rutile GeO2, N_O-Si_Ge associate, charge 0, spin 1/2, about C2v symmetry, nucleus: Ge with 6 O at 1.88 to 1.93 Å, 4.41 Å from the atom with the most spin by HSE06 (remark: the isotropic part lacks core polarization) => ⁷³Ge principal hyperfine coupling constant of smallest magnitude 1.12 MHz, principal HFCC A(⁷³Ge), intermediate in magnitude 1.13 MHz, ⁷³Ge A-tensor eigenvalue of largest magnitude 1.22 MHz
diamond-cubic Ge (Fd-3m), interstitial C, at the measured lattice, charge +1, spin 1/2, about C2v symmetry, nucleus: Ge with 4 Ge at 2.44 to 2.45 Å, 7.31 Å from the atom with the most spin, mean of 4 alike by HSE06 (remark: the isotropic part lacks core polarization) => ⁷³Ge principal hyperfine coupling constant of smallest magnitude -1.06 MHz, principal HFCC A(⁷³Ge), intermediate in magnitude -1.11 MHz, ⁷³Ge A-tensor eigenvalue of largest magnitude -1.77 MHz
zinc-blende SiGe (F-43m), Nb on Si's site, an ordered alloy, charge -1, spin 1, about Td symmetry, nucleus: Ge with 3 Si at 2.38 Å and 1 Nb at 2.53 Å, 2.53 Å from the atom with the most spin, mean of 4 alike by HSE06 (remark: the isotropic part lacks core polarization) => ⁷³Ge principal hyperfine coupling constant of smallest magnitude 15.5 MHz, principal HFCC A(⁷³Ge), intermediate in magnitude 15.5 MHz, ⁷³Ge A-tensor eigenvalue of largest magnitude 17.0 MHz